DFT results

- layered hexagonal AlN, started as P63/mmc: GW (G0W0 from PBE) calculated band-gap energy 4.75 eV; vs experiment: AlN (wurtzite, P63mc): band gap = 5.9 eV (300 K)
- AlVNa<sub>2</sub>O<sub>4</sub> (C2/m), no spin: DFT-PBE electronic DOS in a window of about ±0.4 eV centered on the Fermi energy 0.575 states/eV per atom
- AgCoO2 (R-3m), +3% shear strain between [0001] and [11-20]: hybrid DFT (HSE06) (remark: doubtful: the step to a band edge, which was taken from another method's bands, may not hold here) calculated band-gap energy 2.72 eV
- ZrSc<sub>2</sub>SrO<sub>6</sub> (P4/mmm): rigid-ion Morse (force field) (remark: without LO-TO splitting) ω<sub>max</sub>(Γ) 972 1/cm
- NbP (I4<sub>1</sub>md): MACE-MPA-0+D3(BJ) (machine-learned potential) atomic volume 15.1 Å3/atom
- In<sub>3</sub>Sc<sub>4</sub>N<sub>7</sub> (R-3m), R-3m order with 43% unlike pairs: DFT (LDA) (remark: doubtful: it includes the strain energy of another functional's geometry) E − E(R-3m order, 29% unlike pairs) 11.33 meV/atom
- TaLiO<sub>3</sub> (Pnma): DFT-PBEsol E − E(R3c) 99.92 meV/atom
- BiZnCu<sub>6</sub> (Pmm2): DFT (r2SCAN) E<sub>f</sub> 0.11 eV/atom